DFT results

## Σ7 (321)[-111] symmetric tilt grain boundary in bcc W
r²SCAN results
nearest-neighbour W–W spacing (minimum): 2.55 Å